First-principles data

Formula & System & Method & Total magnetic moment per cell [μ_B] & Maximum spin magnetic moment on a single atom [μ_B] \\
\hline
wolframite-type ScTaO4 & Hf_Ta defect, doped with 12.5% hafnium & DFT-PBEsol & 0.923 & 0.084 \\